harmonic transition-state theory on optB88-vdW//rev-vdW-DF2 run on reaction Ti(CH3NCH2)(N(CH3)2)2(Cp)* → Ti(N(CH3)2)2(Cp)* + CH3NCH2* on Si/Ti-terminated C54-TiSi2(131) (axes a < b < c) (remark: the same calculation in rev-vdW-DF2 missed its lab check on barriers; the barrier may be too low, as DFT didn't follow the whole path; an earlier saddle may be higher) finished: log10 of the backward rate constant in s⁻¹ (300 °C, per site at unit coverages) = -4.7
GGA-PBEsol run on Q³ α-cristobalite SiO2(101) surface (4.9 SiOH nm⁻²), band of the Si-O stretch of OH bonded to Hf and Si (one mode per cell) at the reacting site after the step O-Hf(C5H5)(OH)2* + H2O → O-Hf(OH)3* + CpH (earlier: HfCp(NMe2)3 binds at O-H and loses NMe2 as HNMe2, then H2O replaces the grafted group's NMe2 with OH, releasing HNMe2 (twice)), 1.6 nm² surface cell (remark: the product may have lower forms) finished: mean length of the stretching bonds = 1.654 Å
rev-vdW-DF2 run on hydroxylated α-Al2O3(0001), with 15.3 bridging OH per nm², band of the bend of OH bonded to two Al (mixed with the rock of CH3 bonded to Si; the lower in wavenumber of 2 such; 2 modes per cell) at the reacting site before the step O-H* + O-SiMe2(NMe2)* → (O)2SiMe2* + HNMe2 (earlier: SiMe2(NMe2)2 binds at O-H and loses NMe2 as HNMe2), 1.4 nm² cell (remark: such values missed their lab check in r2SCAN+rVV10) finished: harmonic wavenumber (intensity-weighted mean) = 831 cm-1
LAK on r2SCAN geometries run on a-Ga-Zn-O (cation ratio Ga:Zn = 5:1), Zn atom (bonded to 4 O; 3.05 Å from the defect) at an O vacancy with one H 2.9 Å away (charge -1; as H on metal; the missing O was bonded to 3 Ga; the metals nearest to the vacant site are Ga at 1.6 Å, Ga at 1.6 Å, Ga at 2.1 Å, Ga at 3.4 Å and Ga at 3.4 Å) (remark: such values missed their lab check; a learned potential made the glass; metals trap two of the electrons) finished: quadrupole coupling C_Q of ⁶⁷Zn = 17.0 MHz
r²SCAN run on HfZrO4 (space group Pc), substitutional Al on the Zr site, net spin moment: 2 μB for charge +1, 1 μB for charge 0 (remark: the same atoms are lower as another defect; one charge would lose its carrier to a band; the host also self-traps holes; such energies were too low in their lab check) finished: vertical photoionization energy (hole release from charge +1) = 0.86 eV
HSE run on InGaZnO4 (space group P2/m), pair made of substitutional Li on the Zn site and substitutional Li on the Zn site, cation-ordered cell, M = 1 μB at charge -1, M = 0 μB at charge -2 (remark: the pair isn't bound at some charges; from an extrapolated curve; such values missed their lab check) finished: relaxation energy (charge -1, from the geometry of charge -2) = 1.33 eV, Huang Rhys factor (charge -1, from the geometry of charge -2) = 50
HSE run on monoclinic ZrO2, pair made of substitutional Ge on the Zr site and substitutional C on the O site, charge +1, spin 1/2, on the O site with 4 Zr at a mean 2.21 Å, about C1 symmetry, nucleus: Zr with 7 O at 2.01 to 2.43 Å, 3.39 Å from the atom with the most spin (remark: this charge is never the stable one; the isotropic part is numerically unsure by about 3 MHz; the isotropic part lacks core polarization) finished: principal ⁹¹Zr hyperfine value (smallest in size) = -4.06 MHz, principal ⁹¹Zr hyperfine value (middle in size) = -4.17 MHz, principal ⁹¹Zr hyperfine value (largest in size) = -9.25 MHz
ωB97M-V/SMD//B3LYP-D4 run on aqueous oxidation of the Ge-Si bond of Ge(OH)2-Si on an edge of a ten-atom cage cut from silicon and capped with H, as on a (100) face, with Si elsewhere (a cluster model of SiGe) by HO2⁻, stepwise oxidation mechanism, 3 additional explicit waters, etchant concentration 1 mol/L (remark: this method missed its lab check) finished: electronic energy of the reactant complex relative to the separated reactants = -65.9 kJ/mol, electronic energy of the first transition state relative to the separated reactants (Si-O forms) = -42.1 kJ/mol, electronic energy of the intermediate relative to the separated reactants (with the bond whole) = -72.2 kJ/mol, electronic energy of the second transition state relative to the separated reactants (Ge-O forms, Ge-Si breaks and O-O breaks) = -46.0 kJ/mol, electronic energy of the product complex relative to the separated reactants = -492.7 kJ/mol
rev-vdW-DF2 run on Zn_Si defect 0.7 Å beneath the Si/Ti-terminated (210) surface of TiSi, axes b < c < a (remark: run without spin, though it may be magnetic) finished: height of Zn above the clean surface's top atoms = -0.64 Å, displacement of Zn from the lattice site = 0.04 Å, distance from Zn to the nearest Si = 2.39 Å, distance from Zn to the nearest Ti = 2.55 Å, Bader charge of Zn = -0.80 e, largest displacement of a host atom = 0.07 Å
HISS run on Al dangling bond (backed by three N) with added NH2 near the interface of Si3N4 on the polar faces of Al0.25Ga0.75N, 0.7 Å deep in Al0.25Ga0.75N, measured from interface 1, its cation face (0001) adjoining Si3N4 (remark: one site in one model; shallow levels aren't counted; a lower structure may be missing; its depth differs with its charge) finished: stable charge across the gap of Al0.25Ga0.75N = 0.00 e
HSE06 on r2SCAN+rVV10 geometries run on Pca2₁ HfO2 with 6.25% Y on cation sites, compensated by vacancies on 1.56% of O sites, film orientation (111), biaxial strain +2%, one Hf30Y2O63 SQS, switching path: uniform, polar ↔ spacer layer swap (remark: another path to the same state is lower) finished: theoretical band gap (at the transition state) = 5.1 eV
rev-vdW-DF2 run on Co(CH3N(CH3)CH2CHN(CH3)CH3)Cl2 adsorbed on Co(0001) (remark: some starts fell apart, so it may be short-lived) finished: shortest bond from adsorbate Co to surface Co = 2.19 Å, shortest bond from adsorbate C to surface Co = 2.05 Å, shortest bond from adsorbate N to surface Co = 2.17 Å, shortest bond from adsorbate Cl to surface Co = 2.35 Å, Co-N bond length within the adsorbate = 2.12 Å, longest C-N bond length within the adsorbate = 1.54 Å
r²SCAN run on a-In-Ga-O (cation ratio In:Ga = 2:1), In atom (bonded to 5 O; 3.38 Å from the defect) at interstitial H (charge +1; as a hydroxyl; nearest metals Ga at 2.5 Å, In at 2.7 Å, In at 2.8 Å, Ga at 3.1 Å and In at 3.1 Å) (remark: such values missed their lab check, which had only other elements; a learned potential made the glass; includes a lasting rearrangement of the glass) finished: quadrupole coupling C_Q of ¹¹⁵In = 79 MHz, field-gradient asymmetry η = 0.85
r²SCAN run on (Mg, W):HfO2, antipolar orthorhombic Pbca, Mg/(all cations) = 3.12%, W/(all cations) = 3.12%, unstressed, disorder represented by a single Hf30MgWO64 quasirandom cell (remark: not checked against measurements) finished: energy relative to the polar Pca21 phase = -15.0 meV per formula unit
TASK run on N_O + F near the interface of amorphous SiO2 on amorphous InGaZnO4, a-InGaZnO4 side of interface 1, d = 6.5 Å (remark: one site in one model; a metastable level in HSE06; the glass itself may hold the carrier; its depth differs with its charge; the same calculation in HSE06 missed its lab check) finished: transition level above valence band of amorphous InGaZnO4 (-1/-2) = 0.73 eV
HSE06 on r2SCAN geometries run on a-Ga-Zn-O (cation ratio Ga:Zn = 2:1), O atom (bonded to 2 Ga and 1 Zn; to 2 Ga without the defect; 3.32 Å from the defect) at an O vacancy holding one H (charge +1; as H on metal; the missing O was bonded to 2 Ga and 1 Zn; nearest metals Ga at 2.1 Å, Zn at 2.4 Å, Ga at 2.5 Å, Ga at 2.6 Å and Zn at 3.2 Å) (remark: such values missed their lab check; a learned potential made the glass) finished: quadrupole coupling C_Q of ¹⁷O = 5.38 MHz
r²SCAN run on NbN (space group P-6m2), interstitial In (remark: not checked against measurements; it pushes an atom of Nb off its site) finished: solution energy (against bulk In) = 14.06 eV
LDA run on cation-codoped polar orthorhombic HfO2 containing Sc (6.25% of cation sites) and Mo (3.12% of cation sites), unstressed, disorder represented by a single Hf29Sc2MoO64 quasirandom cell finished: mean static permittivity (at fixed strain) = 22.2, static permittivity along the long axis a (at fixed strain) = 19.8, static permittivity along b (at fixed strain) = 24.5, static permittivity along the polar axis c (at fixed strain) = 22.4
optB88-vdW//rev-vdW-DF2 run on SiH3SiHSiH3 adsorbed on Si-terminated IrSi(011) (axes b < a < c) precovered with 4.4 PF3 per nm², 1.57 nm² cell (remark: the same calculation in rev-vdW-DF2 missed its lab check on clean surfaces; an adsorbate has partly split) finished: formation energy (against SiH4(g) and H2(g)) = -0.62 eV
HSE run on beta-Ga2O3, substitutional Pd on the Ga site, charge 0, spin 1/2, on the Ga site with 6 O at a mean 2.00 Å, about C1 symmetry, nucleus: O with 3 Ga at 1.88 to 2.10 Å and 1 Pd at 2.06 Å, 2.06 Å from the atom with the most spin finished: net p spin on the atom (in its PAW sphere) = 0.020 electrons
HSE06//r2SCAN+rVV10 run on fluorinated HfO2(-111) (monoclinic, rearranged, with F) + 4.6 adsorbed HF per nm², removal of one surface atom as HfF4(g), 1.31 nm² supercell (remark: not checked against measurements; a rebuilt layer, which a real surface needn't reach; an upper bound) finished: removal energy (at the easiest site found, with any ligands taken from the surface) = 1.42 eV
rev-vdW-DF2//r2SCAN+rVV10 run on pristine W(110) surface, reaction SiH3(NiPr2) → SiH3* + NiPr2* (dissociative adsorption), 1.13 nm² supercell (remark: not checked against measurements) finished: adsorption energy before reaction (negative if bound) = -3.13 eV, reaction energy (from the separated reactants to the product) = -2.84 eV, reaction energy (from the separated reactants to the product, at the best site found) = -3.56 eV
ωB97M-V/SMD//B3LYP-D4 run on third transition state in the aqueous cleavage of the Si-Si bond of Si(OH)3-Si(GeH3)3 (a cluster model of SiGe) by OH⁻, 3 further explicit waters, etchant at 1 mol/L, associative path; at this point: H transfer finished: intrinsic atomic orbital charge on the central Si = 1.89 e, intrinsic atomic orbital charge on the leaving Si = -0.17 e
ωB97X-D3(BJ) run on vapor-phase conversion of RhCl3 into RhH(OH)Cl3 via H2O oxidative addition (remark: a species has a lower, rearranged form) finished: O-H distance (broken bond, in the product) = 2.45 Å, O-H Mayer bond order (broken bond, in the product) = 0.00, Rh-O distance (new bond in the product) = 1.88 Å, Rh-O Mayer bond order (new bond in the product) = 1.07, Rh-H distance (new bond in the product) = 1.50 Å, Rh-H Mayer bond order (new bond in the product) = 0.90
r2SCAN ΔSCF on HSE06 geometries run on a-HfO2/a-In2O3 stack, O atom (bonded to 1 H at 0.97 Å and 3 In at 2.11 to 2.35 Å; bonded to the added H; 2.3 Å into the amorphous In2O3 from the interface) at an O vacancy with added NH (charge +5; spin moment 1 μB; 1.3 Å into the amorphous In2O3 from the interface) in a stack (remark: atoms' shifts narrowly missed their lab check; one small model of the interface; the mean of any spin-split line; includes a wider rearrangement of the stack; atoms move off their sites; the passivant doesn't stay bonded at the defect) finished: core-level O 1s binding-energy shift (relative to the mean line inside the amorphous In2O3 without the defect) = 2.44 eV
RPBE//r2SCAN+rVV10 run on bare anatase TiO2(001), etch step CF3I(g) → CF3 (on 1 O and 1 Ti) + I (on 1 Ti), with the surface's Ti-O parted (CF3I breaking its C-I bond), 1.28 nm² supercell (remark: not checked against measurements; the surface is metastable, as it has a lower form) finished: adsorption energy before reaction (negative if bound) = -0.30 eV, reaction energy (from the separated reactants to the product) = -1.39 eV
GGA-PBEsol run on magnesium and tantalum co-doped GaN, hexagonal BN-like polymorph with planarity enforced, 8.33% and 4.17% of cation sites respectively, unstressed, disorder represented by a single Ga42Mg4Ta2N48 quasirandom cell (remark: not checked against measurements) finished: energy relative to the wurtzite phase = 371.0 meV per formula unit
r²SCAN run on amorphous In-Ga-Zn oxide (In:Ga:Zn = 10:1:1), In atom (bonded to 6 O; 3.62 Å from the defect) at interstitial H (charge +1; as a hydroxyl; nearest metals In at 2.7 Å, In at 2.7 Å, In at 2.9 Å, Zn at 3.1 Å and In at 3.1 Å) (remark: not checked against measurements; a learned potential made the glass; without the cell's charged background, about 0.2 eV higher per unit of positive charge; with the core hole its sign may differ) finished: initial-state In 1s binding-energy shift (relative to its element's mean in the defect-free film) = -0.19 eV, initial-state In 1s binding-energy shift (relative to the same atom without the defect) = 0.01 eV
ωB97M-V/SMD//B3LYP-D4 run on H3PO4-aided Si-O hydrolysis step in aqueous etching of Zr silicate (cluster model SiF3-OZr(OH)3), 1 M etchant, 3 more waters treated explicitly, associative channel (remark: this method missed its lab check; includes the metal's uptake of water; the metal may hold too few waters; forms with a further bridge, which can be much lower, were left out) finished: Gibbs energy of the reactant complex relative to the separated reactants (25 °C) = -46.4 kJ/mol, Gibbs energy of the first transition state relative to the separated reactants (Si-O forms and 2 H transfers, 25 °C) = -18.5 kJ/mol, Gibbs energy of the first intermediate relative to the separated reactants (adduct, 25 °C) = -49.3 kJ/mol, Gibbs energy of the second transition state relative to the separated reactants (H transfer, 25 °C) = -30.3 kJ/mol, Gibbs energy of the second intermediate relative to the separated reactants (adduct, 25 °C) = -35.6 kJ/mol, Gibbs energy of the third transition state relative to the separated reactants (Si-O breaks, 25 °C) = -10.8 kJ/mol
ωB97M(2) with measured sublimation enthalpies run on reaction Pt(CH3)2(cod)(g) + 20 N2O(g) → Pt(s) + 10 CO2(g) + 9 H2(g) + 20 N2(g), cod: 1,5-cyclooctadiene (remark: the same calculation in ωB97M-V missed its lab check) finished: reaction enthalpy at 298 K = -58.88 eV
rev-vdW-DF2 run on isolated Ga adatom on clean β-Mo2N(001) finished: distance to the nearest Mo atom (at its lowest site) = 2.66 Å, height above the clean surface's outermost atom (at its lowest site) = 1.33 Å, Bader charge (at its lowest site) = -0.13 e, magnitude of its Hirshfeld spin moment (at its lowest site) = 0.00 μB
RPBE run on a 2-atom Pd cluster on bare RuAl(110), lowest form found, unreacted with the surface (remark: the same calculation in r2SCAN+rVV10 missed its lab check) finished: binding energy per atom against isolated adatoms (positive if bound) = 0.00 eV, energy to detach one atom as an isolated adatom = 0.01 eV, binding energy per atom against free atoms (positive if bound) = 3.26 eV